Q: What does DFT (PBEsol) give for a (110) superlattice of perovskite BaTiO3 and BaSnO3 (2 and 2 cation planes in turn, stress-free, space group Pma2, pseudocubic axes a ≤ b) (remark: not checked against measurements)?
A: The cell length a is 4.033 angstrom, the length of lattice vector b is 4.033 angstrom, the lattice constant c is 4.109 angstrom, the formula-unit volume is 66.85 Å3 and the mean metal–anion–metal bridging angle between octahedra is 176.4 degrees.